Calculated properties

Task: estimate the ωB97M-V//ωB97X-D3(BJ) result for the gas-phase dissociation CuCp(SMe2)⁻ (in loosely held pieces) → CuCp⁻ + Me2S (remark: not checked against measurements; a structure keeps a stray imaginary mode).
Answer: E_diss at 0 K 0.90 eV

Q: What does transition-state theory on HSE06-D3(BJ)//r²SCAN+rVV10 give for bis(ethylcyclopentadienyl)ruthenium adsorbed on a full inhibitor layer of (dimethylamino)trimethylsilane (bound by SiMe3(NMe2) + H* → SiC3H9* + C2H7N; 2.5 per nm²) on hydroxylated α-cristobalite SiO₂(101) (4.9 single silanols/nm²) (supercell area 1.63 nm², p_gas = 10 Pa) (remark: not checked against measurements; with estimated vibrations)?
A: The log10 θ_mol,eq (fractional, non-reactive) at 250 °C is -8.6.

Task: estimate the HSE06 on r²SCAN geometries result for an O atom (bonded to 4 In; 3.35 Å from the defect) (the higher in coupling of 2 such) at an O vacancy holding one H (charge -1; as H on metal; the missing O was bonded to 3 In; nearest metals In at 1.9 Å, In at 2.0 Å, In at 2.4 Å, In at 2.7 Å and Zn at 4.0 Å) in amorphous In-Zn oxide (In:Zn = 5:1) (remark: such values missed their lab check; a learned potential made the glass; the structure isn't a minimum in HSE06; it may ionize in a larger cell; metals trap two of the electrons, and in HSE06 such forms are almost never as stable as charge +1).
Answer: ¹⁷O C_Q 2.87 MHz

Q: What does DFT-HSE06 give for Cu on Hf's site in monoclinic HfO2 [P21/c] (remark: this method missed its lab check)?
A: The minimum stable charge q_min is -3 e.

Task: estimate the LAK on r²SCAN geometries result for a Ga atom (bonded to 4 O; 3.25 Å from the defect) at interstitial H (charge -1; as H on metal; nearest metals In at 1.8 Å, In at 2.3 Å, Ga at 3.2 Å, Zn at 3.5 Å and Ga at 3.5 Å) in low-density amorphous InGaZnO₄ (5.53 g/cm³) (remark: such values missed their lab check; a learned potential made the glass; usually not the lowest form at this charge).
Answer: ⁷¹Ga quadrupolar coupling constant C_Q -12.5 MHz

Task: estimate the PBEsol (partly with r²SCAN force constants) + T-matrix result for nitrogen-site phosphorus (PN) in beta-trisilicon tetranitride [P6₃/m] (6h N site, charge +1, 1 unpaired electron) (remark: not checked against measurements; the defect's scattering is probably a little low; a weak resonance can come from the cell's size; leaves out scattering by the defect's spin or reorientation; this method makes the pure crystal's conductivity far too high; rough, as an atom is too loosely held to be harmonic).
Answer: resonance frequency for phonon scattering 2.3 THz

Task: estimate the rev-vdW-DF2 result for the elementary step SiF₂CH₃* → CH₃* + SiF₂* on CoSi(100) with mixed Co/Si termination.
Answer: r(C···Si) of the scissile bond in the transition structure 2.17 Å, imaginary frequency of the transition state (magnitude, rigid slab) 191 cm⁻¹, total net Bader charge of the adsorbed species in the TS geometry -0.19 e and ΔE_ZPE‡ for the forward reaction -0.04 eV

Task: estimate the DFT-r2SCAN result for Tc on Ga's site in β-Ga2O3 [C2/m] (on the Ga site with 6 O neighbours at a mean 2.00 Å, net spin 1 μB at charge +3 and 2 μB at charge +2, in a metastable form at charge +3) (remark: one charge would lose its carrier to a band; the host also self-traps holes; from an extrapolated curve; such barriers missed their lab check, and real ones can be far lower).
Answer: Eb (Marcus), hole capture, q = +2 0.34 eV

Q: What does transition-state theory on rev-vdW-DF2//r²SCAN+rVV10 give for the reaction Mo(cht)(CO)3 → Mo(cht)(CO)3* (between the inhibitors; Mo(cht)(CO)3 = tricarbonyl(cycloheptatriene)molybdenum) at a full inhibitor layer of bis(dimethylamino)dimethylsilane (bound by SiMe2(NMe2)2 → SiC4H12N* + C2H6N*; 1.3 per nm²) on bare W(110) surface (supercell area 1.48 nm², p_gas = 10 Pa) (remark: not checked against measurements; from a constrained structure, not a true saddle; the inhibitors move aside, over an unknown barrier; the top may be a constrained point on the way into the layer; with estimated vibrations)?
A: The log10 of the forward rate constant from the adsorbed state (s⁻¹) at 250 °C is -6.5.

Q: What does r²SCAN with HSE06 band edges give for Ti on Si's site in Si2ON2 [Cmc21] (with the pure elements as reservoirs) (remark: not checked against measurements)?
A: The defect formation energy at mid-gap is 0.12 eV and the ground-state defect charge for EF − EV = Eg/2 is 0.00 e.

Q: What does r²SCAN-D4//PBE0-D3(BJ) give for the gas-phase reaction CH2C(OH)CHCO → CH2C(O)CHCO + H (remark: not checked against measurements)?
A: The enthalpy of reaction at 298 K is 315.7 kJ/mol.

Q: What does LAK on r²SCAN geometries give for an O atom (bonded to 2 In and 1 Ga; 2.60 Å from the defect) at interstitial H (charge -1; as H on metal; nearest metals Zn at 1.7 Å, Ga at 1.8 Å, In at 2.6 Å, Ga at 3.2 Å and Zn at 3.2 Å) in a-In–Ga–Zn–O with cation ratio In:Ga:Zn = 3:1:2 (remark: such values missed their lab check; a learned potential made the glass; usually not the lowest form at this charge)?
A: The ¹⁷O C_Q is 5.24 MHz.

Q: What does ωB97M-V//ωB97X-D3(BJ) give for the product complex of the vapor-phase ligand redistribution AlCl₃ + Al(CH₃)₃ → Al(CH₃)Cl₂ + Al(CH₃)₂Cl (calculated as a singlet) (remark: not checked against measurements)?
A: The ΔH_298 with respect to the isolated reactants is -165.4 kJ/mol.

Q: What does r²SCAN with HSE06 band edges give for interstitial Cu in zinc-blende AlP [F-43m] (in the growth that favours it most, with chemical potentials relative to the elements of 0 eV for Cu) (remark: a lower state may be missing; not checked against measurements)?
A: The formation energy (charge +1, Fermi level at VBM) is -0.20 eV, the formation energy (charge -1, Fermi level at VBM) is 4.93 eV and the defect formation energy at mid-gap is 0.95 eV.

Task: estimate the r²SCAN+rVV10 result for the reconstructed hydroxylated (0001) surface of hexagonal La₂O₃ with 2.5 of its OH groups per nm² replaced by chlorine (1.20 nm² surface cell).
Answer: N_broken (back bonds, per cell) 0.0

Q: What does transition-state theory on rev-vdW-DF2//r²SCAN+rVV10 give for the reaction RuO4 → RuO4* (between the inhibitors) at a full inhibitor layer of ethanethiol (bound by EtSH → C2H5S* + ½ H2; 6.3 per nm²) on bare Ru(0001) surface (supercell area 1.57 nm², p_gas = 10 Pa) (remark: not checked against measurements; each molecule is taken to wait as the bound ion; from a constrained structure, not a true saddle; the adsorbed precursor is ionized, so this holds only at about one per cell; the inhibitors move aside, over an unknown barrier; the top may be a constrained point on the way into the layer; with estimated vibrations)?
A: The common logarithm of the net per-site reaction rate in s⁻¹ at 150 °C, competition from other reactions ignored is -1.1, the common logarithm of the net per-site reaction rate in s⁻¹ at 250 °C, competition from other reactions ignored is -0.7 and the common logarithm of the net per-site reaction rate in s⁻¹ at 350 °C, competition from other reactions ignored is -0.5.